Calculations on gaseous SiH2(NEt2)2 (name: bis(diethylamino)silane (BDEAS)) with G0W0@ωB97X-D3(BJ)//ωB97X-D3(BJ) (remark: not checked against measurements) yield a binding energy of occupied level 18 (counted from the highest, with levels of like energy grouped) of 20.8 eV, a binding energy of occupied level 19 (counted from the highest, with levels of like energy grouped) of 23.0 eV, a binding energy of occupied level 20 (counted from the highest, with levels of like energy grouped) of 24.3 eV and a binding energy of occupied level 21 (counted from the highest, with levels of like energy grouped) of 27.6 eV.
Calculations on the (Ge_Al + Si_Al) complex in aluminium nitride (AlN) (charge -2, Cs symmetry, atom: the defect's Si, with 4 N as neighbours) with DFT (r2SCAN) yield an on-site force constant (stiffest axis, with all other atoms held) of 44.5 eV/Å², an on-site force constant (middle axis, with all other atoms held) of 29.5 eV/Å² and an on-site force constant (softest axis, with all other atoms held) of 25.2 eV/Å².
With r2SCAN+rVV10, we obtain for the reaction Sb2(g) → Sb2* (adsorption of a growth species) on bare GaAs(001)-c(4×4)α (surface supercell of 1.28 nm²) (remark: not checked against measurements) an adsorption energy (negative if bound) of -2.01 eV.
Calculations on the (011) surface of TiSi [Pnma] (FeB-type structure, axes b < c < a, 17.6 Å slab, relaxed in the 1×1 cell, cut between atomic planes 0.62 Å apart, with Si outermost on both sides, for the Ti atom 1.46 Å below the outermost atom) with DFT (r2SCAN) (remark: r2SCAN probably overstates the clean faces' magnetism) yield an outward displacement from the bulk site of 0.02 Å, a lateral displacement from the bulk site of 0.01 Å, a Bader charge of 1.21 e, a shortest Ti-Si distance of 2.562 Å and an atomic magnetic moment of 0.18 μB.
Calculations on a substrate-free Hf0.5Zr0.5O2 film with a thickness of 6 cation layers, cut parallel to the (100) plane of the polar Pca21 crystal (P ∥ c, alternating Hf/Zr planes, 2 H2O(ads)/26 Å² on each face) with LDA on r2SCAN+rVV10 geometries (remark: not checked against measurements; sensitive to the arrangement of H) yield a vacuum level at the polarization's positive face minus that at its negative face of -0.33 eV.
Calculations on F adsorbed on clean HfN(100), coverage 19.6 nm⁻² (cell area 0.81 nm²) with RPBE//r2SCAN+rVV10 (remark: a rebuilt layer, which a real surface needn't reach; the slab may be too thin) yield a work function of 6.88 eV and a change in work function from the unmodified surface of 4.66 eV.
Calculations on a C atom (bonded to H and 2 C, and to 2 Mo of the surface) of intact adsorbed 2,2,6,6-tetramethyl-3,5-heptanedione (enol) on bare Mo(110) (coverage 0.65 per nm²) with RPBE ΔSCF on r2SCAN+rVV10 geometries (remark: its lab check passed, but had no case like this) yield a core-level C 1s binding energy (from the Fermi level, calibrated to one measured line) of 284.30 eV.
With DFT (r2SCAN), we obtain for the C54 TiSi2(001)/bcc Ta(110) coincidence interface with Ru at a substitutional Si site (substituting for Si 0.9 Å from the interface plane, one solute atom per 1.18 nm², matched at 6:15 surface cells, rotated by 10.7°, Ta strained by 1.6% and 0.2%, with a the shortest axis and c the longest) (remark: not checked against measurements; an idealized interface, with no sites tried inside the Ta) a segregation energy from a substitutional site in bulk TiSi2 (negative if bound) of -1.56 eV.
Calculations on Cl diffusion along the Σ7 (111) twist grain boundary in fcc Cu with RPBE (remark: the same calculation in r2SCAN missed its lab check) yield a segregation energy from its most stable site in bulk Cu (negative if bound) of -0.50 eV.
Calculations on the band of the O-H stretch of hydrogen-bonded OH bonded to Si (one mode per cell) at the reacting site before the step O-MoOCl3* + H2O → O-MoOCl2(OH)* + HCl (earlier: MoOCl4 binds at O-H and loses Cl as HCl) on α-cristobalite SiO2(101) with 4.9 single silanols per nm² (1.6 nm² cell) with rev-vdW-DF2 yield a mean length of the stretching bonds of 0.979 Å.
Calculations on SiMe3(NHSiMe3) adsorbed on bare rutile TiO2(110) (0.87 intact molecules per nm²) with r2SCAN+rVV10 yield a shortest bond from adsorbate C to surface Ti of 2.75 Å, a shortest bond from adsorbate N to surface Ti of 2.62 Å, a shortest hydrogen bond (N-H···O, from the adsorbate's H to the acceptor) of 2.17 Å, a largest change in Si-N bond length on adsorption of 0.067 Å, a largest change in N-H bond length on adsorption of 0.019 Å and a largest change in Si-C bond length on adsorption of -0.011 Å.
Calculations on gaseous (CF3CO)2O (name: trifluoroacetic anhydride) with G0W0@ωB97X-D3(BJ)//ωB97X-D3(BJ) yield a binding energy of occupied level 7 (counted from the highest, with levels of like energy grouped) of 16.2 eV, a binding energy of occupied level 8 (counted from the highest, with levels of like energy grouped) of 16.8 eV, a binding energy of occupied level 9 (counted from the highest, with levels of like energy grouped) of 16.9 eV, a binding energy of occupied level 10 (counted from the highest, with levels of like energy grouped) of 17.7 eV, a binding energy of occupied level 11 (counted from the highest, with levels of like energy grouped) of 17.8 eV and a binding energy of occupied level 12 (counted from the highest, with levels of like energy grouped) of 18.0 eV.
With DD-PBE0 on HSE06 geometries, we obtain for the (La_Zr + V_O) complex in monoclinic zirconium oxide [P21/c, no. 14] (charge -2, spin 1/2, on the O site with 3 Zr at a mean 2.09 Å, about C1 symmetry, nucleus: Zr with 6 O at 2.16 to 2.46 Å, with the most spin) (remark: not checked against measurements) a quadrupole coupling eQVzz/h of ⁹¹Zr of -35.6 MHz.
Calculations on the (Bi_Si + Ni_i) complex in elemental silicon (Si) (spin-polarized, total moment 0 μB at charge state +1 and 1 μB at charge state 0) with DD-r2SCAN (remark: the pair isn't bound at some charges; such values missed their lab check) yield an emission width at 0 K (electron capture at charge +1) of 0.05 eV and an emission width at 0 K (hole capture at charge 0) of 0.06 eV.
With DFT (r2SCAN), we obtain for AlAs [F-43m] (in shear on (110) along [1-10], other stresses relaxed) a volume change (at 42% shear strain) of -7.0 %, a volume change (at 45.5% shear strain) of -8.3 %, a volume change (at 49% shear strain) of -9.7 % and a volume change (at 52.5% shear strain) of -11.1 %.
Calculations on the surface reaction SiH3N(CH3)2* → SiH2N(CH3)2* + H* on silicon-terminated CoSi2(111) precovered with 3.4 acac/nm² (1.49 nm² cell, acac: acetylacetonate) with harmonic transition-state theory on optB88-vdW//rev-vdW-DF2 (remark: the same calculation in rev-vdW-DF2 missed its lab check on clean surfaces' barriers; the surface itself rearranges; the layer rearranges into a lower form than its reference; an adsorbed state may be short-lived; it may split as it lands; the layer has a lower arrangement that the search missed; counts from the reactant's rearranged layer; the top may be too high, as its layer is in a higher form than the reactant's; may be too fast, as any rise to the separated fragments isn't counted) yield a log10 of the forward rate constant in s⁻¹ (200 °C) of -1.9, a log10 of the forward rate constant in s⁻¹ (300 °C) of 0.0 and a log10 of the forward rate constant in s⁻¹ (400 °C) of 1.4.
Calculations on Ag on Hf's site in monoclinic HfO2 [P21/c] (charge +2, spin 1/2, about C1 symmetry, nucleus: Hf with 7 O at 2.01 to 2.28 Å, 2.2 Å from the atom with the most spin, mean of 2 alike) with hybrid DFT (HSE06) (remark: the isotropic part lacks core polarization) yield an isotropic ¹⁷⁷Hf hyperfine coupling a of -15.0 MHz and an axial ¹⁷⁷Hf hyperfine coupling b (A∥ = a + 2b) of 0.76 MHz.
With PBEsol on r2SCAN geometries, we obtain for Be migration by the vacancy mechanism in NiSi [Pnma] (on Si's site, paired with a vacancy of Si, axes b < a < c) (remark: the same calculation in r2SCAN missed its lab check) an activation energy of diffusion at a fixed vacancy concentration of 1.19 eV.
With DFT (r2SCAN), we obtain for an O atom (bonded to 2 Ga and 1 Zn; 3.12 Å from the defect) at an O vacancy holding one H (charge -1; as H on metal; the missing O was bonded to 1 Ga and 3 Zn; nearest metals Zn at 1.3 Å, Ga at 1.7 Å, Zn at 2.0 Å, Zn at 2.1 Å and Zn at 3.2 Å) in amorphous gallium-zinc oxide (1:2 Ga:Zn) (remark: not checked against measurements; a learned potential made the glass; it may ionize in a larger cell; metals trap two of the electrons, and in HSE06 such forms are almost never as stable as charge +1; without the cell's charged background, about 0.2 eV higher per unit of positive charge; with the core hole its sign may differ) an initial-state O 1s binding-energy shift (relative to its element's mean in the defect-free film) of -0.04 eV and an initial-state O 1s binding-energy shift (relative to the same atom without the defect) of -0.13 eV.
Calculations on the reaction TaF* → Ta* + F* on Si-terminated TaSi2(10-12) precovered with 3.9 Cl per nm² (1.53 nm² cell) with rev-vdW-DF2 (remark: this method missed its lab check on clean surfaces' barriers; an adsorbed state may be short-lived) yield a reverse activation barrier from the separately adsorbed products of 0.12 eV.
Calculations on antipolar Pbca-Hf0.75Zr0.25O2 with 6.25% of the host cations replaced by gadolinium and 1.56% of the oxygen sites left vacant to compensate (no applied stress, one SQS realization with cell contents Hf23Zr7Gd2O63) with DFT (r2SCAN) (remark: not checked against measurements) yield a shortest edge of the pseudocubic cell of 5.051 Å, a middle edge of the pseudocubic cell of 5.098 Å and a longest edge of the pseudocubic cell of 5.259 Å.
Calculations on the (Sn_Ga + V_Ga) complex in gallium(III) nitride (GaN) (charge +1, spin 3/2, about Cs symmetry, nucleus: N with 3 Ga at 1.93 to 1.95 Å, 3.63 Å from the atom with the most spin) with hybrid DFT (HSE06) (remark: the ground state is unsure) yield a net p spin on the atom (in its PAW sphere) of 0.542 electrons.
With DFT (r2SCAN), we obtain for an O atom (bonded to 1 In, 1 Ga and 2 Zn; 3.24 Å from the defect) at an O vacancy (charge +2; the missing O was bonded to 1 In and 3 Zn; nearest metals Zn at 1.8 Å, Zn at 2.0 Å, Zn at 2.2 Å, In at 2.4 Å and Ga at 3.5 Å) in amorphous In-Ga-Zn oxide (In:Ga:Zn = 1:1:4) (remark: not checked against measurements; a learned potential made the glass; without the cell's charged background, about 0.2 eV higher per unit of positive charge; with the core hole its sign may differ) an initial-state O 1s binding-energy shift (relative to its element's mean in the defect-free film) of 0.68 eV and an initial-state O 1s binding-energy shift (relative to the same atom without the defect) of 0.18 eV.
With DFT (r2SCAN), we obtain for the (V_O + H_i) complex in bixbyite scandium(III) oxide (net charge +1 e) (remark: the H fills the vacancy) a Bader charge of O (one atom 4.0 Å from the defect's centre) of -1.37 e and a Bader charge of O (mean over 2 atoms 4.2 Å from the defect's centre) of -1.37 e.